First-principles data

Ca2Ag6AlGa3 (P-6m2)
functional: PBEsol
incompressibility: 81 GPa

VMo3N4 (P-3m1)
functional: PBEsol
incompressibility: 374 GPa

Ga₅NAs₄ (#82)
functional: HISS
incompressibility: 96 GPa

Al2Se5 (I4/m)
functional: LDA
incompressibility: 30 GPa